Compound  Symmetry  System  Method  Remark  Result
Pd3Au2Al  Cmmm, No. 65  (010) face, t_film = 6.2 Å  r2SCAN meta-GGA  -  density of electronic states g(E) within roughly 0.2 eV on either side of the Fermi level 0.296 states/eV per atom
In3Se2S2  C2/m, No. 12  (010) face, t_film = 9.6 Å  r²SCAN+D3(BJ)-ATM  -  density of electronic states g(E) within roughly 0.2 eV on either side of the Fermi level 0.123 states/eV per atom
Ti2Nb2CN3  P4/mmm, No. 123  (110) face, t_film = 8.6 Å  SOGGA  -  density of electronic states g(E) within roughly 0.2 eV on either side of the Fermi level 0.457 states/eV per atom
TiVAl2  I4/mmm, No. 139  -  DFT-LDA  -  density of electronic states g(E) within roughly 0.2 eV on either side of the Fermi level 0.732 states/eV per atom; mean carrier speed at the Fermi energy 3.259 10⁵ m/s
MgTaN2  I41/amd, No. 141  (101) face, t_film = 11.5 Å  r2SCAN meta-GGA  -  density of electronic states g(E) within roughly 0.2 eV on either side of the Fermi level 0.249 states/eV per atom
Pd2NiTe2  Ibam  (110) surface, 10.9 Å film  BEEF-vdW  -  density of electronic states g(E) within roughly 0.2 eV on either side of the Fermi level 0.602 states/eV per atom
NiAg2Zn5  I4/mmm, No. 139  (100) face, t_film = 4.0 Å  GAM  -  density of electronic states g(E) within roughly 0.2 eV on either side of the Fermi level 0.442 states/eV per atom
Sc3Rh2In3  P-62m, No. 189  -  rMS-RPBEl  -  density of electronic states g(E) within roughly 0.2 eV on either side of the Fermi level 0.648 states/eV per atom
MoRu6Al5  Immm  (001) surface, 12.7 Å film  r²SCAN+D3(BJ)  -  density of electronic states g(E) within roughly 0.2 eV on either side of the Fermi level 0.583 states/eV per atom
V3W3Ge2  R32  (10-10) surface, 9.8 Å film  DFT (PBEsol)  -  density of electronic states g(E) within roughly 0.2 eV on either side of the Fermi level 0.834 states/eV per atom
InSn3Se4  P4/mmm  (110) surface, 11.8 Å film  r2SCAN meta-GGA  doubtful: the cells may differ in a second way, such as a distortion that only some of them made, so their differences needn't come from the stated change  density of electronic states g(E) within roughly 0.2 eV on either side of the Fermi level 0.161 states/eV per atom
TiNbNi2Zn2  P-3m1, No. 164  (11-20) face, t_film = 8.5 Å  N12  -  density of electronic states g(E) within roughly 0.2 eV on either side of the Fermi level 0.973 states/eV per atom
NbW2Mo  F-43m, No. 216  (110) face, t_film = 6.7 Å  r²SCAN+SOC  -  density of electronic states g(E) within roughly 0.2 eV on either side of the Fermi level 0.959 states/eV per atom
Sc3RuCo2Sn3  P-62m, No. 189  (10-10) face, t_film = 6.4 Å  DFT (PBEsol)  -  density of electronic states g(E) within roughly 0.2 eV on either side of the Fermi level 0.939 states/eV per atom; largest single-site spin moment (m_max) 0.000 μB
L21 HoAu2In  -  -  PBEsol+SOC  -  density of electronic states g(E) within roughly 0.2 eV on either side of the Fermi level 1.188 states/eV per atom; largest single-site spin moment (m_max) 3.441 μB; largest magnitude of the atomic orbital moment μ_L 3.645 μB
ZrCu2Si2  I4/mmm, No. 139  (100) face, t_film = 5.6 Å  DFT (PBEsol)  doubtful  density of electronic states g(E) within roughly 0.2 eV on either side of the Fermi level 0.392 states/eV per atom